DFT results

1. (10-11) BaMg2Sb2 surface (space group P-3m1, no. 164), 7.4 Å thick film: PBE mean nearest-neighbor separation 2.908 angstrom, extent of the slab's atomic coordinates along the surface normal 6.831 angstrom, shortest interatomic contact 2.720 angstrom
2. (1 0 1) PdNi2 surface (space group I4/mmm, no. 139), 7.7 Å thick film: PBE mean nearest-neighbor separation 2.454 angstrom, extent of the slab's atomic coordinates along the surface normal 6.359 angstrom, shortest interatomic contact 2.384 angstrom
3. SnS2 (space group Pa-3), (110) surface, 9.0 Å film: PBE mean nearest-neighbor separation 2.422 angstrom, extent of the slab's atomic coordinates along the surface normal 9.190 angstrom, shortest interatomic contact 2.016 angstrom
4. Y4C4I3Br, 2D sheet: PBEsol mean nearest-neighbor separation 2.220 angstrom, separation of the outermost nuclei along the surface normal 6.976 angstrom, a-axis lattice constant 3.809 angstrom, b-axis length 7.098 angstrom, mean separation ⟨d⟩ between iodine and its 3 closest neighbors 3.102 angstrom, mean separation ⟨d⟩ between bromine and its 3 closest neighbors 2.916 angstrom
5. (1 1 0) Mo6C5 surface (space group C2/m, no. 12), 4.4 Å thick film: PBE mean nearest-neighbor separation 2.026 angstrom, extent of the slab's atomic coordinates along the surface normal 3.176 angstrom, shortest interatomic contact 1.969 angstrom
6. InGaSSe (space group R3m, no. 160), 2D sheet, 2-layer stack: PBE+D3(BJ) mean nearest-neighbor separation 2.510 angstrom, separation of the outermost nuclei along the surface normal 13.09 angstrom, mean interlayer distance 8.044 angstrom
7. 1T-SnSSe, 2D sheet, 3-layer stack: PBE+D3(BJ) mean nearest-neighbor separation 2.642 angstrom, separation of the outermost nuclei along the surface normal 14.95 angstrom, mean interlayer distance 5.935 angstrom
8. (0 0 1) rock salt InP surface, 8.2 Å thick film: PBEsol mean nearest-neighbor separation 2.691 angstrom, extent of the slab's atomic coordinates along the surface normal 5.568 angstrom, shortest interatomic contact 2.651 angstrom
9. (1 0 0) ordered InAs0.8Sb0.2 surface (space group I-4m2, no. 119), 4.4 Å thick film: PBEsol mean nearest-neighbor separation 2.612 angstrom, extent of the slab's atomic coordinates along the surface normal 3.390 angstrom, shortest interatomic contact 2.585 angstrom
10. (11-20) ordered InP0.5Sb0.5 surface (space group R3m, no. 160), 4.4 Å thick film: PBEsol mean nearest-neighbor separation 2.566 angstrom, extent of the slab's atomic coordinates along the surface normal 3.159 angstrom, shortest interatomic contact 2.489 angstrom
11. (11-20) ScAlO3 surface (space group R3c, no. 161), 10.2 Å thick film: PBE mean nearest-neighbor separation 1.899 angstrom, extent of the slab's atomic coordinates along the surface normal 9.306 angstrom, shortest interatomic contact 1.810 angstrom
12. Ag3In, (10-10)-cut slab, roughly 8 Å in thickness, outermost In sites occupied by Au: PBEsol mean nearest-neighbor separation 2.812 angstrom, separation of the outermost nuclei along the surface normal 5.999 angstrom, first-neighbor distance from a substitutional site to the film's host atoms 2.800 angstrom
13. (0 1 0) Cd2ZnSTe2 surface (space group Cm, no. 8), 6.6 Å thick film: PBE mean nearest-neighbor separation 2.513 angstrom, extent of the slab's atomic coordinates along the surface normal 4.998 angstrom, shortest interatomic contact 2.273 angstrom
14. ordered W0.5Mo0.5Se2 (space group Pmma, no. 51), 2D sheet, 1-layer-thick film: PBE+D3(BJ) mean nearest-neighbor separation 2.532 angstrom, separation of the outermost nuclei along the surface normal 3.361 angstrom, a-axis lattice constant 3.283 angstrom, b-axis length 5.686 angstrom
15. LaPtIn (space group P-62m), (10-10) surface, 13.2 Å film: r²SCAN mean nearest-neighbor separation 2.900 angstrom, extent of the slab's atomic coordinates along the surface normal 11.78 angstrom, shortest interatomic contact 2.784 angstrom
16. MoSiC2 (space group P63mc), (11-20) surface, 4.6 Å film: PBEsol mean nearest-neighbor separation 1.864 angstrom, extent of the slab's atomic coordinates along the surface normal 3.246 angstrom, shortest interatomic contact 1.807 angstrom
17. (11-20) Si2CGe surface (space group P3m1, no. 156), 8.6 Å thick film: PBEsol mean nearest-neighbor separation 2.063 angstrom, extent of the slab's atomic coordinates along the surface normal 8.730 angstrom, shortest interatomic contact 1.761 angstrom
18. CoVP2 (space group P63/mmc), (11-20) surface, 8.2 Å film: PBE mean nearest-neighbor separation 2.218 angstrom, extent of the slab's atomic coordinates along the surface normal 7.034 angstrom, shortest interatomic contact 2.116 angstrom
19. Sb2SSeTe (space group R3m), sheet, 2 layers: PBE+D3(BJ) mean nearest-neighbor separation 2.856 angstrom, separation of the outermost nuclei along the surface normal 16.39 angstrom, mean interlayer distance 9.525 angstrom
20. greenockite (CdS), (10-10) surface, 10.7 Å thick film: PBEsol mean nearest-neighbor separation 2.465 angstrom, extent of the slab's atomic coordinates along the surface normal 8.768 angstrom, shortest interatomic contact 2.400 angstrom
21. (1 0 0) Mn2AlB2 MAB phase surface, 7.2 Å thick film: PBE mean nearest-neighbor separation 2.010 angstrom, extent of the slab's atomic coordinates along the surface normal 5.906 angstrom, shortest interatomic contact 1.752 angstrom
22. PbFBr (space group P4/nmm), (100) surface, 6.2 Å film: PBEsol mean nearest-neighbor separation 2.619 angstrom, extent of the slab's atomic coordinates along the surface normal 4.248 angstrom, shortest interatomic contact 2.296 angstrom
23. (11-20) MgPbSeTe surface (space group R3m, no. 160), 8.5 Å thick film: r²SCAN mean nearest-neighbor separation 2.692 angstrom, extent of the slab's atomic coordinates along the surface normal 7.393 angstrom, shortest interatomic contact 2.542 angstrom
24. (1 0 0) YB4 surface (space group P4/mbm, no. 127), 7.1 Å thick film: PBE mean nearest-neighbor separation 1.861 angstrom, extent of the slab's atomic coordinates along the surface normal 6.070 angstrom, shortest interatomic contact 1.624 angstrom